Simulation summary

| Crystal | Symmetry | Method | Theoretical electronic band gap [eV] |
|---|---|---|---|
| tetragonal Al₄As₃O₁₆P | I-4, tetragonal | HSE06@PBE | 6.20 |
| rhombohedral sodium tantalum niobium oxide Na₂TaNbO₆ | R3, rhombohedral | HSE06@PBE | 4.53 |